PET-MAD-S 1.6 (machine-learned potential) run on tungsten digermanide in No. 139, at p = 4.5 GPa finished: volume = 14.7 A^3/atom